Simulation summary

[r2SCAN] SrZrN2 (#166): mean polar optical phonon energy = 65 meV, average phonon energy = 36 meV